Calculated properties

With PBEsol (partly with r²SCAN force constants) + T-matrix and Boltzmann transport, we obtain for the W_B defect in cubic BAs in F-43m (q = -1, W relaxed off-site to a vacancy–interstitial-like geometry, no electron–phonon scattering, defect density 1e20 cm⁻³) (remark: the same calculation in r2SCAN missed its lab check on dopants that give free carriers; rough, as its electronic state depends on the k-points; sensitive to a small gap between the defect's levels) a 300 K lattice thermal conductivity with phonon MFPs boundary-limited to 20 nm of 12.2 W/m·K, a 300 K lattice thermal conductivity with phonon MFPs boundary-limited to 100 nm of 21.0 W/m·K and a 300 K lattice thermal conductivity with phonon MFPs boundary-limited to 1000 nm of 29.2 W/m·K. With B3LYP-D4/C-PCM, we obtain for the fourth transition state in the aqueous cleavage of the Si-Si bond of SiH2(OH)-Si(OH)3 (a cluster model of silicon) by HF2⁻ (3 further explicit waters, etchant at 1 mol/L, associative path; at this point: H transfer) a Si-Si bond distance (bond to the leaving group) of 5.103 Å and a magnitude of the unstable-mode frequency of 515 1/cm. Calculations on orthorhombic intermetallic NaTl in Cmcm (DFT structure at the r2SCAN level, a axis longest and c shortest) with PBEsol + Boltzmann transport with a constant mean free path (remark: not checked against measurements) yield an orbital contribution to the transverse MR ratio (3-axis avg., B·λ = 100 T·nm) of 4.5 %, an orbital contribution to the transverse MR ratio (3-axis avg., B·λ = 1000 T·nm) of 87 %, a three-axis-averaged longitudinal orbital magnetoresistance at Bλ = 100 T·nm of 2.0 % and a three-axis-averaged longitudinal orbital magnetoresistance at Bλ = 1000 T·nm of 26 %. With HSE06, we obtain for the V_O defect in corundum (Al2O3) (spin magnetic moments of 1 and 0 μB in charge states +1 and 0, respectively) a charge-state transition level (+/0) referenced to the VBM of 4.06 eV and a charge-state transition level (+/0) under the CBM of 4.05 eV. Calculations on distorted cubic TaN(100), bare, with adsorbed SF4 (coverage 0.65 per nm², reacted: split into S (on Ta) and 4 × F (on Ta), 4 S-F bonds opened) with r²SCAN+rVV10 (remark: the thin slab distorts; the surface is metastable, as it has a lower form) yield a nonlocal dispersion contribution to the adsorption energy of -0.29 eV. Calculations on In-substituted wurtzite AlN (8.33% cation-site substitution) ((0001) film, -3% biaxial strain, one Al44In4N48 SQS, single-domain) with r²SCAN+rVV10 (remark: this method missed its lab check) yield a d33,f (clamped film, out-of-plane) of 2.13 pm/V. With rev-vdW-DF2, we obtain for adsorbed CH2C(O)CHCO on Rh(111) a shortest adsorbate-to-substrate C–Rh bond distance of 2.04 Å, a shortest adsorbate-to-substrate O–Rh bond distance of 2.06 Å, a maximum C–H bond distance in the adsorbate of 1.10 Å, a max. C-C bond length (adsorbate) of 1.48 Å and a maximum C–O bond distance in the adsorbate of 1.33 Å. Calculations on the reaction Ga(CH3)3(g) + H* → Ga(CH3)2* + CH4(g) (exchange with a surface group; the two bonds swap partners) at a surface Si atom on H-covered Si(001)-2×1 (2.36 nm² cell) with r²SCAN+rVV10 (remark: not checked against measurements) yield an Ea (from the adsorbed state) of 1.03 eV, an E(TS) − E(separated reactants) of 0.58 eV, an Ea,rev (from adsorbed products) of 1.69 eV and an overall activation energy (maximum energy increase from any state to any later state, including desorption) of 1.03 eV.